Computed values

Task: estimate the r2SCAN+rVV10 result for the reaction Si-O + H2 → Si-H + H-O of one molecule with one Si-O bond in phosphosilicate glass (PSG) with P:Si = 1:8 (Si32P4O74 model) (transition state of the reaction at one 1.63 Å bond chosen for a low-energy saddle point, where the Si under attack has 4 O neighbours and the leaving O has 2 Si, its other bond lying at 132° to this one) (remark: the glass is a bond-switching model).
Answer: imaginary frequency ν‡ with the rest of the glass network frozen 1033 cm-1, distance between the attacked Si and the leaving O 1.94 Å, Si–H attack distance (target atom to the attacking atom of the molecule) 1.63 Å, distance between the attacking H of the molecule and the transferred H 0.98 Å and O(leaving)–H(transferred) distance 1.26 Å